Simulation summary

Mg2In4Ga [No. 1], Sn_In center (site 8 of 8), 1 in 16; r²SCAN+rVV10; electronic density of states near the Fermi level (within about 0.4 eV) 0.381 states/eV per atom
infinite-layer CaCuO2, Pd_Cu center, 1 in 8; r2SCAN; electronic density of states near the Fermi level (within about 0.4 eV) 0.195 states/eV per atom
Zr3Nb4N7 [No. 8], V_Zr^0 center (site 1 of 3), 42-atom cell; PBEsol; electronic density of states near the Fermi level (within about 0.4 eV) 0.330 states/eV per atom
VZn3Pt5 [No. 44]; HISS (remark: doubtful: it relaxed to a cell whose proportions differ from the given one's by over 8%); electronic density of states near the Fermi level (within about 0.4 eV) 0.382 states/eV per atom; alloy formation enthalpy from the I4/mmm parent compounds VZn8 and VPt8 -326.3 meV/atom
Zr4NS [No. 109]; r²SCAN+SOC; electronic density of states near the Fermi level (within about 0.4 eV) 0.491 states/eV per atom
Nb15Ru [No. 221]; TM; electronic density of states near the Fermi level (within about 0.4 eV) 1.247 states/eV per atom
Pt3Bi2Se2 [No. 199], Sn_Pt center, 1 in 12; r2SCAN; electronic density of states near the Fermi level (within about 0.4 eV) 0.294 states/eV per atom
CaMg2Cu2 [No. 139], Co_Cu center, 1 in 10; PBEsol; electronic density of states near the Fermi level (within about 0.4 eV) 0.510 states/eV per atom
Au8Cu4Bi [C2/m], neutral Au vacancy (site 2 of 4), 26-atom cell; r2SCAN; electronic density of states near the Fermi level (within about 0.4 eV) 0.344 states/eV per atom
Ir2SnPb7 [No. 8]; PBEsol; electronic density of states near the Fermi level (within about 0.4 eV) 0.463 states/eV per atom; alloy formation enthalpy from the P4/nbm parent compounds IrSn4 and IrPb4 3.223 meV/atom
Sr2Rh3AgSb4 [No. 115], V_Rh^0 center (4-fold site), 30-atom cell; HSE06; electronic density of states near the Fermi level (within about 0.4 eV) 0.401 states/eV per atom
TaWMo4RuIr [No. 25]; PBEsol; electronic density of states near the Fermi level (within about 0.4 eV) 1.010 states/eV per atom; Hill-averaged shear modulus G_H 120.6 GPa; isotropic Young's modulus in the Voigt–Reuss–Hill (VRH) scheme 318.4 GPa; highest Γ-point phonon frequency of the simulation cell 276.2 cm^-1; alloy formation enthalpy from the Pmmm parent compounds W2Mo4RuIr and Ta2Mo4RuIr -3.800 meV/atom; polycrystalline Poisson's ratio ν (Hill average) 0.320
yttrium tetraboride [No. 127]; r2SCAN; electronic density of states near the Fermi level (within about 0.4 eV) 0.109 states/eV per atom
V3Cr4 [No. 160]; r2SCAN; electronic density of states near the Fermi level (within about 0.4 eV) 0.819 states/eV per atom
PtPd2Ag3 [No. 164], Ag_Pt^0 center, 36-atom cell; r²SCAN-L; electronic density of states near the Fermi level (within about 0.4 eV) 0.585 states/eV per atom
LiPd2 [No. 227], V_Li^0 center, 24-atom cell; WC; electronic density of states near the Fermi level (within about 0.4 eV) 0.544 states/eV per atom